{"formula": "gas-phase dissociative electron attachment e⁻ + Si(nBu)Cl2 → SiCl2 + nBu⁻", "xc": "r2SCAN-D4//ωB97X-D3(BJ)", "remark": "not checked against measurements", "minimum energy thermochemically required for the reaction at 0 K [eV]": 2.19}
{"formula": "the gas-phase dissociative ionization e⁻ + Fe(CO)(NO) → Fe(CO)⁺ + NO + 2 e⁻", "xc": "CCSD(T)//ωB97X-D3(BJ)", "remark": "not checked against measurements; a large triples correction", "minimum energy thermochemically required for the reaction at 0 K [eV]": 9.01}
{"formula": "amorphous SiO2 film surface with an areal OH density of 4.1/nm²", "case": "reaction O-H* + Ru(PhEt)(Et-chd) → O-Ru(PhEt)(Et-chd·H)* (Ru(PhEt)(Et-chd) = (1-ethyl-1,4-cyclohexadiene)(ethylbenzene)ruthenium) at a full inhibitor layer of (dimethylamino)trimethylsilane (bound by SiMe3(NMe2) + H* → SiC3H9* + C2H7N; 2.8 per nm²), 1.45 nm² surface unit cell, gas-phase pressure of 10 Pa", "xc": "transition-state theory on HSE06-D3(BJ)//r2SCAN+rVV10", "remark": "not checked against measurements; a higher saddle may lie on the way; a spectator ligand has slipped on or left its metal; an unconfirmed saddle; one patch of a glass that a learned potential made; the slab has a lower form; with estimated vibrations", "log10 of the rate constant of the reverse reaction in s⁻¹ at 250 °C": 6.0}
{"formula": "zinc-blende GaAs", "sg": "F-43m", "case": "Pb on Ga's site, charge +1, no free-carrier scattering, 1e20 defects/cm³, 300 K, relaxation-time approximation", "xc": "HSE06 (partly with r2SCAN force constants) + T-matrix and Boltzmann transport", "remark": "the same calculation in r2SCAN missed its lab check on dopants that give free carriers; the defect's scattering is probably a little low; from a small supercell, whose images affect the defect strongly", "cut-off frequency below which phonon modes account for 50% of the lattice heat conduction [THz]": 2.0, "Λ_ph at 50% cumulative κ_ph [nm]": 100}
{"formula": "Pca2₁ ZrO2 with Ca on 3.12% and Mo on 3.12% of the cation sites", "case": "zero external stress, one Zr30CaMoO64 SQS supercell, one domain, index 1 for the long axis and 3 for the polar axis, pointing along P relative to fluorite", "xc": "r2SCAN+rVV10", "piezoelectric tensor component e33 at fixed internal coordinates [C/m2]": 0.65, "e33, ionic part [C/m2]": -2.52, "C33 at fixed internal atomic coordinates [GPa]": 420}
{"formula": "AlN (wurtzite), Sc content 41.7% of cation sites", "case": "(0001) film, biaxial strain ε = +3%, one Al28Sc20N48 quasirandom cell, no domain walls", "xc": "r²SCAN", "remark": "not checked against measurements; functionals disagree widely", "effective thin-film piezoelectric coefficient d33,f (substrate-clamped, along the surface normal) [pm/V]": 37.50}
{"formula": "elementary step CoCl2* + SiCl3* → CoCl* + SiCl4* on Co/Si-terminated CoSi(100)", "xc": "harmonic transition-state theory on r2SCAN+rVV10//rev-vdW-DF2", "remark": "the same calculation in rev-vdW-DF2 missed its lab check on barriers; the energy of spin polarization is rev-vdW-DF2's; the slab's lower magnetic state isn't used", "log10 of the forward rate constant in s⁻¹ at 200 °C, per site at unit coverages": -5.8, "log10 of the forward rate constant in s⁻¹ at 300 °C, per site at unit coverages": -2.4, "log10 of the forward rate constant in s⁻¹ at 400 °C, per site at unit coverages": 0.1}
{"formula": "bare (0001) face of ruthenium", "case": "reaction [C4H9S]* + HfCp(OMe)3 → OMe* + [C4H9S]Hf(C5H5)(OMe)2 (HfCp(OMe)3 = (cyclopentadienyl)trimethoxohafnium) at a full inhibitor layer of butanethiol (bound by BuSH → C4H9S* + ½ H2; 5.7 per nm²), less one molecule per cell,, A = 1.57 nm² per cell", "xc": "rev-vdW-DF2//r2SCAN+rVV10", "remark": "not checked against measurements; from a constrained structure, not a true saddle; the true top may be higher", "transition-state energy relative to the separated reactants [eV]": 2.67, "activation barrier relative to the adsorbed state [eV]": 3.21}
{"formula": "CH3CHCH2* dissociation to CH2CHCH2* + H* on Si-terminated PtSi(011) (cell axes ordered b < a < c)", "xc": "r2SCAN+rVV10//rev-vdW-DF2", "remark": "not checked against measurements", "surface reaction energy ΔE, each adsorbate in its own cell [eV]": -0.19}
{"formula": "zinc-blende SiC (3C, F-43m) containing 7.6×10²⁰ Ge atoms/cm³ in place of 1.56% of the Si atoms", "case": "periodically doped with neutral impurities, r2SCAN cell parameters from before doping, excluding SOC", "xc": "TASK on r2SCAN geometries", "remark": "the same calculation in HSE06 missed its lab check", "computed dopant-induced band-gap change ΔE_g between host-derived band edges [eV]": 0.005}
{"formula": "clean (110)-oriented InP surface", "case": "N atom (in C6H18HfN3; bonded to 2 C and Hf; one of 2 alike) of the adsorbed product of the step Hf(NMe2)4 → Hf(NMe2)3* + NMe2*, at a coverage of 0.68/nm²", "xc": "PBEsol ΔSCF on r2SCAN+rVV10 geometries", "remark": "not checked against measurements; the product may have lower forms", "N 1s core-level shift with respect to N bound to 2 C and Hf in gas-phase Hf(NMe2)4 [eV]": 0.24}
{"formula": "initially bare Si(100), with buckled dimers (p(2×2)), after adsorbing 13.5 Cl per nm²", "case": "1.18 nm² cell", "xc": "r2SCAN+rVV10", "remark": "a rebuilt layer, which a real surface needn't reach", "average Bader charge on added Cl atoms coordinated to 1 Si [e]": -0.76, "mean length of the Cl-Si bonds formed by added Cl with Si coordination number 1 [Å]": 2.054}
{"formula": "an O vacancy in amorphous InGaZnO4 of low density (4.75 g/cm³)", "case": "168-atom sample no. 5, Fermi level at the conduction band minimum, against ½O2", "xc": "DD-PBE0", "remark": "a learned potential made the glass; not checked against measurements", "E_form (q = +2, most stable site) [eV]": 4.46, "E_form (q = 0, most stable site) [eV]": 2.72}
{"formula": "bare bixbyite Y2O3(111)", "case": "reaction YCl3(NH3)* + 3 H* (on O) → Y vacancy holding 3 H + YCl3(NH3)(g) at a top Y atom (originally bonded to 5 O), 1.94 nm² cell", "xc": "HSE06-D3(BJ)//r2SCAN+rVV10", "remark": "not checked against measurements; a state may be metastable", "desorption energy of the volatile etch product [eV]": 5.75}
{"formula": "Al3Zr (zirconium trialuminide)", "sg": "I4/mmm", "case": "Cl-for-Al substitution, D0_23-ordered, aluminum site at Wyckoff 4e", "xc": "GGA-PBEsol", "remark": "not checked against measurements", "E_f − E_f,min for Cl sites, Al-rich limit bounded by zero native defect formation energy [eV]": 2.05, "E_f − E_f,min for Cl sites, Zr-rich limit bounded by zero native defect formation energy [eV]": 0.00, "relative formation energy of Cl (most stable site = 0) at chemical potentials midway between the two limits [eV]": 0.32}
{"formula": "amorphous 5:1:3 indium-gallium-zinc oxide", "case": "O atom (bonded to 2 In and 2 Zn; 3.77 Å from the defect) at an O vacancy holding one H (charge +1; as H on metal; the missing O was bonded to 1 Ga and 2 Zn; nearest metals Ga at 1.9 Å, Zn at 2.0 Å, Zn at 2.3 Å, In at 3.0 Å and Ga at 3.4 Å)", "xc": "HSE06 on r2SCAN geometries", "remark": "such values missed their lab check; a learned potential made the glass", "oxygen-17 quadrupolar coupling C_Q [MHz]": -3.37}